Crystal	Space group	System	Functional	Remark	Result
monoclinic zirconia	P21/c	oxygen interstitial (O_i), spin magnetic moments of 1 and 0 μB in charge states +1 and 0, respectively	r2SCAN	one charge is never the lowest (negative U); one vibration describes it poorly; from an extrapolated curve; such barriers missed their lab check, and real ones can be far lower	activation barrier for capture of an electron at charge +1, Marcus model 1.25 eV
YAG (Y3Al5O12)	Ia-3d	Fe on Y's site	HSE06	less sure for a partly filled d or f shell; the host's gap may be too narrow; this method missed its lab check	(+/0) thermodynamic transition level above the valence band edge 0.61 eV; (+/0) thermodynamic transition level below the conduction band edge 5.68 eV; (0/-) thermodynamic transition level above the valence band edge 3.09 eV; (0/-) thermodynamic transition level below the conduction band edge 3.20 eV